crystal	case	functional	remark	result
substrate-free HfO2 film 4 cation layers thick, cut parallel to the (010) plane of the non-polar Pbcn crystal	indices in the a, b, c = 4.9, 5.7, 5.2 Å setting, adsorbate-free	one-shot HSE06 on r2SCAN+rVV10 orbitals and geometries	not checked against measurements; the k-mesh can miss a band edge	depth of the bulk conduction band minimum below the mean vacuum level of the two faces 2.03 eV
m-ZrO2 (-111) slab in vacuum (P21/c, 3 cation layers)	unpassivated	one-shot HSE06 on r2SCAN+rVV10 orbitals and geometries	not checked against measurements; the k-mesh can miss a band edge	depth of the bulk conduction band minimum below the mean vacuum level of the two faces 2.57 eV
polar o-phase (Pca21) Hf0.5Zr0.5O2 (011) film with 8 layers of metal ions and vacuum on both sides	polar axis c, Hf and Zr in alternate planes, in-plane lattice relaxed, with areas as cut, with 1 × (OH⁻ added on the positive face and H⁺ added on the negative face) per 37 Å² cell	r2SCAN+rVV10	not checked against measurements; sensitive to the arrangement of H; the k-mesh can miss a band edge	E_vac − E_CBM(bulk) at the positive polar face 2.73 eV; E_ea relative to the bulk conduction-band edge (negatively polarised face) 1.73 eV